Simulation summary

Task: estimate the transition-state theory on rev-vdW-DF2//r²SCAN+rVV10 result for the reaction O-H* + Mn(iPr-amd)2 → O-Mn(iPr-amd)* + HiPr-amd (Mn(iPr-amd)2 = bis(N,N'-diisopropylacetamidinato)manganese) at a full inhibitor layer of (dimethylamino)trimethylsilane (bound by SiMe3(NMe2) + H* → SiC3H9* + C2H7N; 2.8 per nm²), less one molecule per cell, on amorphous SiO2 with 4.1 OH per nm² (1.45 nm² cell, gas at 10 Pa) (remark: not checked against measurements; crowded by its periodic images; one patch of a glass that a learned potential made; the slab has a lower form; with estimated vibrations).
Answer: Arrhenius activation energy E_a with the adsorbed state as initial state, T = 250 °C 0.73 eV and log10(k/s⁻¹) from the adsorbed state at 250 °C 3.2

Q: What does transition-state theory on ωB97M-V//r²SCAN+rVV10 give for the reaction O-H* + HfCl4 → O-HfCl3* + HCl at a full inhibitor layer of phenylphosphonic acid (bound by PhPO3H2 + OH* → PC6H5O3* + H* + H2O; 3.3 per nm²) on OH-terminated amorphous HfO2 (6.7 OH nm⁻²) (1.19 nm² cell, gas at 10 Pa) (remark: not checked against measurements; an unconfirmed saddle; one patch of a glass that a learned potential made; with estimated vibrations)?
A: The Arrhenius activation energy E_a with the adsorbed state as initial state, T = 250 °C is 1.20 eV, the log10(k/s⁻¹) from the adsorbed state at 250 °C is 1.6, the log10 k_r (reverse reaction, k_r in s⁻¹) at 250 °C is 4.3 and the log10 of the reactive sticking coefficient at 250 °C is -3.8.